Ge1 In1 S3 (R-3, rhombohedral)
functional: r²SCAN+rVV10
volume: 22 Å³/atom

Ge1 Y2 (Pnma, orthorhombic)
functional: r²SCAN+rVV10
volume: 26 Å³/atom